{"compound": "HfZr3Cu2", "space_group": "P4/mmm", "method": "r2SCAN", "magnetisation [T]": 0.094, "spin polarisation at Fermi level [%]": -8}